First-principles data

crystal & symmetry & system & theory & remark & result \\
\hline
monoclinic HfO2(001) between Ti3AlC(001) electrodes & - & O atom (bonded to 1 Al at 2.01 Å, 1 Ti at 2.03 Å and 2 Hf at 2.09 to 2.12 Å; 2.4 Å from the defect's centre; 1.5 Å into the monoclinic HfO2(001) from the electrode's outer plane) at interstitial H (1.8 Å into the monoclinic HfO2(001) from the electrode's outer plane) in a stack & PBEsol ΔSCF on r2SCAN geometries & atoms' shifts narrowly missed their lab check; one small model of the interface; the stack's own moments are left out; the oxide's binding energies are probably too high & Fermi-level-referenced O 1s binding energy (calibrated with one measured line) 531.41 eV \\
reaction MoCp(CO)2(NO)* → MoCp(CO)(NO)* + CO* on Mo(110) precovered with 6.8 O per nm² & - & surface cell area 1.75 nm² & rev-vdW-DF2 & this method missed its lab check on clean surfaces' barriers; an adsorbed state may be short-lived; the barrier may be too high, as the path starts above the reactants' lowest state & forward activation barrier from the adsorbed reactant 0.93 eV \\
NiSi$_2$ (nickel disilicide) & Fm-3m, no. 225 & Cr at the Si position, rich limits from the elemental reference phases or the onset of spontaneous vacancy formation, neglecting secondary compound phases & PBEsol on r2SCAN geometries & not checked against measurements & solution energy of Cr under Ni-rich conditions, relative to bulk Cr 0.00 eV; solution energy of Cr under Si-rich conditions, relative to bulk Cr 0.68 eV \\
amorphous In2O3 & - & In atom (bonded to 5 O at 2.03 to 2.20 Å), defect-free, quenched sample 7 & HSE06 on r2SCAN geometries & such values missed their lab check, which had only other elements; a learned potential made the glass & nuclear quadrupole interaction constant C_Q(¹¹⁵In) 273 MHz \\
Ga-Zn-O in the amorphous phase (Ga:Zn at. ratio 1:5) & - & Zn atom (bonded to 4 O; 3.42 Å from the defect) at an O vacancy holding two H (charge +2; as one H on metal and a hydroxyl; the missing O was bonded to 2 Ga and 1 Zn; nearest metals Ga at 1.7 Å, Zn at 2.0 Å, Ga at 2.9 Å, Zn at 3.0 Å and Ga at 3.3 Å) & HSE06 on r2SCAN geometries & such values missed their lab check; a learned potential made the glass; the sign means little, as η is near 1 & ⁶⁷Zn quadrupolar coupling constant C_Q 21.7 MHz \\
β-Si3N4(0001) with 6.0 NH2 and 6.0 NH per nm² & - & etch step (*N)2(*NH)TiF + HCl(g) → (*N)2TiClF···*NH2 (HCl adding across the Ti-N back bond (to *NH); Ti in place of the reacting Si atom), 1.50 nm² cell & r2SCAN+rVV10 & charges from the smooth valence density & total Bader charge of the atoms that came from the gas (after the step, with any gaseous product gone) -0.23 e \\
interstitial hydrogen in amorphous indium tin oxide (In:Sn = 9:1) & - & -1 charge state, H–In bond lengths 1.81 Å and 2.16 Å, shortest H···O distance 2.38 Å & DFT-r2SCAN & a learned potential made the glass; this method's wavenumbers just missed their lab check & highest H vibrational frequency in the harmonic approximation 1521 cm-1; Bader charge of the hydrogen atom -0.42 e \\
Ga_As near the Al$_2$O$_3$/As-terminated GaAs(001) interface & - & 1.5 Å into the GaAs from interface 2, the lower As-terminated (001) face of GaAs against Al2O3, at a site bonded to 1 Al + 1 As + 2 Ga & DFT-HSE06 & one site in one model & total spin moment in charge state -1 1 Bohr magnetons; shortest bond length of the Ga atom, to Al, charge state -1 2.508 angstrom; intrinsic atomic orbital charge, Ga atom, q = -1 -0.24 e; highest Hirshfeld atomic spin density, on Ga, q = -1 0.24 Bohr magnetons \\
solid Cr(C8H11N)(CO)3 (C8H11N has SMILES CN(C)c1ccccc1) & - & crystal of discrete molecules packed in P-1, 4 f.u. in the primitive cell & r2SCAN-D4//rev-vdW-DF2 & the same calculation in rev-vdW-DF2 missed its lab check on differences between like compounds & static sublimation energy without vibrational contributions 118.5 kJ/mol; enthalpy of sublimation at 298 K 112.3 kJ/mol; D4 London dispersion contribution to the sublimation energy (no vibrations) 57.1 kJ/mol \\
unpassivated hexagonal La$_2$O$_3$(0001) & - & etch step F2(g) → F (on 2 La and 1 O) + F (on 3 La), with the surface's La-O formed (F2 breaking its F-F bond), 1.20 nm² surface cell & RPBE//r2SCAN+rVV10 & not checked against measurements & E$_{rxn}$ (product minus isolated reactants) -2.30 eV \\
h-boron nitride & P6$_3$/mmc, no. 194 & N-on-B antisite, at the measured lattice, charge -1, spin 1/2, about Cs symmetry, nucleus: N with 2 B at 1.38 Å, 2.19 Å from the atom with the most spin & PBEsol on HSE06 geometries & a lower, rearranged state exists & ¹⁴N isotropic hyperfine coupling constant 48.2 MHz; ¹⁴N anisotropic hyperfine constant b (A∥ = a + 2b) 9.91 MHz; spin density integrated over the atom's Voronoi cell 0.200 electrons \\
Si (silicon) & - & interstitial Cl atom, charge 0, spin 1/2, about C2 symmetry, nucleus: Cl with 2 Si at 2.17 Å, part of the defect, 2.17 Å from the atom with the most spin & PBEsol on HSE06 geometries & the cell is far too small for this state; sensitive to the k-mesh & ³⁵Cl quadrupole coupling constant -33.7 MHz; spin density integrated over the atom's Voronoi cell 0.005 electrons \\
reaction 1/2 [ScI3]2(g) + 4 SiHCl3(g) → ScSi(s) + 3 SiCl3I(g) + 1/2 H2(g) + 3 HCl(g) & - & - & CCSD(T) with measured sublimation enthalpies and rev-vdW-DF2's formation energy of the solid & - & reaction enthalpy at 298 K 3.79 eV \\
reaction Al(acac)I* → Al(acac)* + I* on Al/Cu-terminated θ-CuAl2(101) & - & acac: acetylacetonate & rev-vdW-DF2 & this method missed its lab check & forward activation barrier from the adsorbed reactant 0.43 eV \\
Si$_2$N$_2$O (disilicon dinitride oxide) & Cmc2$_1$, no. 36 & Ti at the Si position, overall spin moment 1 μB when the defect charge is -1, 2 μB when it is -2 & HISS & one charge is never the lowest (negative U); this method missed its lab check & (−/2−) CTL above the VBM 6.95 eV; (−/2−) CTL below the CBM 0.48 eV \\
outdiffusion of boron at the ZrSi$_2$(021) surface with Si termination & - & axes c < a < b, 1.6 B atoms/nm², from the most stable site within 2.58 Å below the surface to the most stable surface site & r2SCAN+rVV10 + harmonic transition-state theory on rescaled rev-vdW-DF2 geometries and vibrations & not checked against measurements; metastable, as a structure with a displaced host atom lies lower; the saddle leads to a state with a displaced host atom & log₁₀(k/s⁻¹) at 200 °C 7.9; log₁₀(k/s⁻¹) at 300 °C 8.8; log₁₀(k/s⁻¹) at 400 °C 9.4 \\
aqueous oxidation of the Si-Si bond of SiH2-SiH2 in the ring SiH2(SiH2)5 (a cluster model of amorphous silicon) by H2O2 & - & explicit solvation by 3 extra waters, 1 molar etchant, oxidation in more than one elementary step & r2SCAN-D4/SMD//B3LYP-D4 & this method missed its lab check; the change with temperature is unreliable & common logarithm of the transition-state theory (TST) rate per bond per second in 1 molar etchant at 80 °C -1.9 \\
LiF (100) & - & reaction Li* + en(g) → Li(en)* (en = ethylenediamine) at a top Li atom (originally bonded to 5 F), 1.18 nm² surface cell & HSE06-D3(BJ)//r2SCAN+rVV10 & not checked against measurements & ligand-uptake reaction energy -0.83 eV \\
short-circuited V(110)/Hf$_{0.5}$Zr$_{0.5}$O$_2$(001)/V(110) capacitor with a polar Pca2_1 film & - & 8 cation planes thick, ordered alloy, bcc V strained to fit the film, abrupt single-domain model, polarization counted from cubic fluorite, polarized from bottom to top, with one O moved from the film's outermost layer into the electrode at the top interface, one per 79 Å², neutral cell, planes counted from the interface that the polarization points away from & r2SCAN+rVV10 & not checked against measurements & band shift due to the defect at cation plane 1, relative to E$_F$ 0.00 eV; band shift due to the defect at cation plane 2, relative to E$_F$ -0.01 eV; band shift due to the defect at cation plane 3, relative to E$_F$ -0.02 eV; band shift due to the defect at cation plane 4, relative to E$_F$ -0.02 eV; band shift due to the defect at cation plane 5, relative to E$_F$ -0.02 eV; band shift due to the defect at cation plane 6, relative to E$_F$ -0.01 eV \\
wurtzite GaN & P63mc & Fe on Ga's site next to O on N's site, charge +1, spin 5/2, about Cs symmetry, nucleus: N with 1 Fe at 1.94 Å and 3 Ga at 1.95 to 1.96 Å, 1.94 Å from the atom with the most spin, mean of 2 alike & DFT-HSE06 & - & PAW-sphere p spin population of the atom 0.116 electrons \\
amorphous In-Ga oxide (In:Ga = 1:1) & - & Ga atom (with a share of the trapped electrons; neighbours O at 1.88, 1.90 and 1.94 Å; nearest metal In at 2.86 Å; 1.31 Å from the defect) at an O vacancy (charge 0; the missing O was bonded to 2 In and 2 Ga; nearest metals Ga at 1.3 Å, In at 1.9 Å, In at 2.2 Å, Ga at 2.6 Å and Ga at 3.6 Å) & LAK on r2SCAN geometries & such values missed their lab check; a learned potential made the glass & C_Q(⁷¹Ga) -17.6 MHz; EFG tensor asymmetry 0.58 \\
Si at the Σ13 (510)[001] symmetric tilt grain boundary in bcc W & - & interstitial, 1.3 solute atoms per nm² & DFT-r2SCAN & - & shortest Si–W interatomic distance 2.47 angstrom; Bader charge of the Si solute -0.75 e; additional expansion perpendicular to the boundary plane vs. the clean boundary 0.12 angstrom \\
amorphous InGaZnO_x (In/Ga/Zn molar ratio 2/3/1) & - & O atom (bonded to 2 In and 1 Ga; 3.04 Å from the defect) at an O vacancy holding two H (charge +2; as one H on metal and a hydroxyl; the missing O was bonded to 1 In and 2 Ga; nearest metals Ga at 1.9 Å, In at 1.9 Å, Ga at 3.1 Å, Ga at 3.2 Å and Ga at 3.6 Å) & HSE06 on r2SCAN geometries & such values missed their lab check; a learned potential made the glass; includes a lasting rearrangement of the glass & ¹⁷O quadrupolar coupling constant C_Q 4.78 MHz \\
reaction Ir(EtCp)(cod)* → Ir(cyclo[CCH2CH2CHCHCH2CH2CH])(EtCp)* + H* on Ir(111) precovered with 5.6 CO per nm² & - & 1.61 nm² cell, cod: 1,5-cyclooctadiene & rev-vdW-DF2 & the barrier may be too high, as the path starts above the reactants' lowest state & C-H bond length in the transition state (breaking bond) 1.72 angstrom; magnitude of the TS imaginary frequency with the slab atoms held fixed 825 cm-1; transition-state net Bader charge of the adsorbate 0.35 e; zero-point vibrational energy correction to the forward reaction barrier -0.23 eV \\